First-principles data

interstitial hydrogen near the SiO2-on-Si0.75Ge0.25(001) interface, Si0.75Ge0.25 strained to Si, site in a-SiO2 at 1.9 Å from interface no. 2, bound to 1 O in the +1 state and to 1 Si in the -1 state
functional: TASK
remark: one site in one model; a metastable level in HSE06; a lower state of another sort isn't counted; the H stays a proton, with its electrons on the stack's own atoms; the same calculation in HSE06 missed its lab check
transition level above valence band of Si0.75Ge0.25 (+1/0): 0.38 eV